{"formula": "Mo₅S₂Se₆Te₂", "sg": "P3m1, trigonal", "case": "lattice fixed to that of Hf₅S₂Se₆Te₂", "xc": "rVV10", "avg. 1NN shell distance (Mo site) [angstrom]": 2.633}
{"formula": "Mo2H", "sg": "C2/m", "xc": "r2SCAN", "avg. 1NN shell distance (Mo site) [angstrom]": 2.016}